r2SCAN predicts that the 24 In atoms in non-crystalline In-Zn oxide of metal composition In:Zn = 1:2 (melt-quench model no. 7, without defects) (remark: not checked against measurements; a learned potential made the glass) has an average initial-state In 1s binding energy shift of the 8 atoms coordinated by 5 O, relative to the average over all In atoms of 0.18 eV and an average initial-state In 1s binding energy shift of the 16 atoms coordinated by 6 O, relative to the average over all In atoms of -0.09 eV.